Calculated properties

At the DFT-HSE06 level, a neutral N monovacancy in rhombohedral C2N2TaZr3 (R-3m) (32-atom cell) shows a DOS within ~0.4 eV of EF of 0.244 states/eV per atom.

According to DFT-PBEsol, tetragonal Al5CoNi (P4/mmm) has a DOS within ~0.4 eV of EF of 0.351 states/eV per atom.

According to AM05, neutral antisite Sr on the Pt sublattice (4-fold site) in monoclinic Pt4Si3Sr2 (C2) (36-atom cell) (remark: doubtful: the cells may differ in a second way, such as a distortion that only some of them made, so their differences needn't come from the stated change) has a DOS within ~0.4 eV of EF of 0.458 states/eV per atom.

According to DFT-PBEsol, neutral antisite Ag on the Rh sublattice in tetragonal AgRh2Zn3 (P4/mmm) (24-atom cell) has a DOS within ~0.4 eV of EF of 0.286 states/eV per atom.